Simulation summary

Compound	Symmetry	Functional	Remark	Energy of mixing from YMn2Al2C and YFe2Al2C in the P4/mmm structure [meV/atom]
Y2Mn3FeAl4C2	Fmmm	AM05	doubtful: it includes the strain energy of another functional's geometry	2.506